{"compound": "Nb3Ru4In", "space_group": "R-3m, rhombohedral", "method": "optB88-vdW", "mean density of states in a window of roughly ±0.4 eV centred on E_F [states/eV per atom]": 1.030}
{"compound": "CsCu2Cl2I", "space_group": "P2_1/m, monoclinic", "method": "HSE06 hybrid DFT", "computed widest DOS gap near the Fermi level E_F [eV]": 3.530, "computed highest occupied to lowest unoccupied eigenvalue gap [eV]": 3.530}
{"compound": "Si2CGe(110) surface", "space_group": "Fmm2, orthorhombic", "system": "13.0 Å thick film", "method": "DFT (PBEsol)", "E_vac − E_CBM [eV]": 4.6}
{"compound": "K2BF6(010) surface", "space_group": "Cm, monoclinic", "system": "7.8 Å thick film", "method": "DFT (PBEsol)", "mean density of states in a window of roughly ±0.2 eV centred on E_F [states/eV per atom]": 0.614}
{"compound": "Sr2CoReO6", "space_group": "P21/c", "method": "r2SCAN meta-GGA", "remark": "not the ground state", "largest on-site spin moment [Bohr magnetons]": 2.572}
{"compound": "NbNi2Sn", "system": "film with its surfaces parallel to the (110) planes, ca. 11 Å thick", "method": "DFT (PBEsol)", "mean density of states in a window of roughly ±0.2 eV centred on E_F [states/eV per atom]": 0.582}
{"compound": "LaAg3Sb2", "space_group": "P-3m1", "method": "PET-OMat-S (machine-learned potential)", "ΔE_f [eV per atom]": -0.4}
{"compound": "IrGe4", "space_group": "P3_121, trigonal", "system": "Zr substitutional on Ir, substituted fraction x = 1/6", "method": "SevenNet-0 (machine-learned potential)", "substitution energy [eV]": 0.4}
{"compound": "pirquitasite (Ag2ZnSnS4)", "space_group": "I-4, tetragonal", "system": "Ge substitutional on Sn, substituted fraction x = 1/4", "method": "HSE06 hybrid DFT", "computed widest DOS gap near the Fermi level E_F [eV]": 1.786, "computed highest occupied to lowest unoccupied eigenvalue gap [eV]": 1.786}
{"compound": "ordered Ba0.5Sr0.5TlI3", "space_group": "R3, rhombohedral", "method": "r2SCAN meta-GGA", "a-axis lattice constant [Å]": 8.750, "c-axis lattice parameter [Å]": 22.75, "crystal density [g/cm³]": 4.608, "mean distance to the closest neighbouring atom [Å]": 3.356, "avg. distance from Tl to its 6 NNs [Å]": 3.535}
{"compound": "MoCu4(110) surface", "space_group": "I4/mmm, tetragonal", "system": "5.4 Å thick film", "method": "SG4", "computed bandgap energy [eV]": 0.0}
{"compound": "LaLuNb2O8", "space_group": "P2, monoclinic", "system": "neutral Nb vacancy defect (6-fold site), cell size N_atoms = 24", "method": "r2SCAN+D3(BJ)-ATM", "total spin moment m_s of the cell [Bohr magnetons]": 5, "largest on-site spin moment [Bohr magnetons]": 1.129}